Calculations on the (100) surface of HfZrC [Pmn21] (8.3 Å film) with LDA yield a specific surface energy of 2.78 J/m2. With r²SCAN, we obtain for the (100) surface of TiNbO4 [Cmmm] (6.7 Å film) (remark: doubtful: it includes the strain energy of another functional's geometry) a specific surface energy of 0.72 J/m2. Calculations on the (11-20) face of trigonal Cd2HgSeTe2 [P3m1] (4.5 Å thin film) with PET-MAD-S 1.6 (machine-learned potential) yield a specific surface energy of 0.21 J/m2. With revPBE, we obtain for the (11-20) face of rhombohedral Si2CGe [R3m] (5.3 Å thin film) (remark: doubtful: it includes the strain energy of another functional's geometry) a specific surface energy of 1.07 J/m2. With r²SCAN, we obtain for the (100) face of tetragonal GaSb (gallium antimonide) [I-4m2] (10.9 Å thin film) a specific surface energy of 0.32 J/m2. With EAM (force field), we obtain for the (11-20) face of hexagonal TiAl (titanium aluminide) [P-6m2] (4.3 Å thin film) a specific surface energy of 1.35 J/m2. With r²SCAN, we obtain for the (101) surface of Ta2Co [I4/mcm] (3.9 Å film) (remark: doubtful: it includes the strain energy of another functional's geometry) a specific surface energy of 2.95 J/m2. Calculations on the (110) face of orthorhombic InGa2P3 [Cmc2_1] (7.7 Å thin film) with LDA (remark: doubtful: it includes the strain energy of another functional's geometry) yield a specific surface energy of 0.78 J/m2. With PBE, we obtain for the (0001) surface of C40 NbSi2 [P6222] (6.6 Å film) (remark: doubtful: it includes the strain energy of another functional's geometry) a specific surface energy of 2.25 J/m2. Calculations on the (010) face of orthorhombic TaW [Cmmm] (13.9 Å thin film) with PBEsol (remark: doubtful: it includes the strain energy of another functional's geometry) yield a specific surface energy of 3.01 J/m2. Calculations on the (001) surface of Ag2CuAl2 [Immm] (20.4 Å film) with r²SCAN (remark: doubtful: it includes the strain energy of another functional's geometry) yield a specific surface energy of 1.33 J/m2. Calculations on the (11-20) surface of AgCuGa2O4 [P-6m2] (7.5 Å film) with SCAN (remark: doubtful: it includes the strain energy of another functional's geometry) yield a specific surface energy of 1.20 J/m2. With PBE, we obtain for the (0001) face of hcp iron [P6_3/mmc] (7.6 Å thin film) (remark: doubtful) a specific surface energy of 2.90 J/m2. In the lab, Fe (δ, Im-3m) shows a mean surface energy of 2.22 J/m² (high temperature, printed temperature unit doubtful). Calculations on the (010) surface of InGaAlSb3 [Imm2] (8.9 Å film) with MACE-MPA-0 (machine-learned potential) yield a specific surface energy of 0.43 J/m2. Calculations on the (010) face of monoclinic LaTaO4 (lanthanum tantalate) [C2/c] (11.4 Å thin film) with MACE-MPA-0+D3(BJ) (machine-learned potential) yield a specific surface energy of 1.35 J/m2. Calculations on the (110) surface of Ru2Pt2NiAl5 [P4mm] (8.7 Å film) with PBE yield a specific surface energy of 1.52 J/m2.